Task: estimate the PBEsol ΔSCF on r2SCAN geometries result for W on In's site next to interstitial O in InGaZnO4 (space group P2/m) (Ga and Zn ordered in rows, charge +1, on the In site with 6 O at 2.17 to 2.23 Å, atom: In with 5 O at 2.08 to 2.28 Å, 2.1 Å from the defect) (remark: such values missed their lab check, which had only other elements).
Answer: indium 3d core-electron binding energy minus its value at the same site in the defect-free lattice 0.60 eV and In 3d core-level binding energy shift relative to the average over In sites in the perfect crystal 0.62 eV